Simulation summary

Compound	System	Theory	Shortest nonbonded distance from adsorbate Cl to surface Co [Å]	Largest change in Mo-Cl bond length on adsorption [Å]	Largest change in Mo-O bond length on adsorption [Å]
MoOCl4 on Co(0001)-(1×1)-H with H in fcc hollow sites	undissociated, 1.19 molecules/nm²	r2SCAN+rVV10	3.45	0.048	-0.005